r2SCAN predicts that the (0 1 0) face of monoclinic Ba8IrPtAu2 intermetallic in P2/m (terminated by half a plane of Ba2Pt over Ba2Au) has an outer atoms move out from slab middle (Ba) of -0.09 Å and an outer atoms move out from slab middle (Pt) of -0.43 Å.

r²SCAN+rVV10 predicts that the wurtzite-stannite SnHgAg2Se4(1 0 0) surface (terminated by Ag (out of AgSe) over Se (out of AgSe) and HgSnSe2) has an outer atoms move out from slab middle (Ag) of -1.33 Å.

r²SCAN+rVV10 gives the monoclinic SnHgCu2Te2S2(0 0 1) surface in C2 (terminated by half a plane of Hg over Te) an outer atoms move out from slab middle (Hg) of -1.12 Å.

r2SCAN gives the (0 0 1) face of orthorhombic BaAu2Al intermetallic in Pnma (terminated by Au over Al) an outer atoms move out from slab middle (Au) of -0.11 Å.